1. Al₄CdP₄Te (R3m, #160): HSE06 calculated energy gap 0.85 eV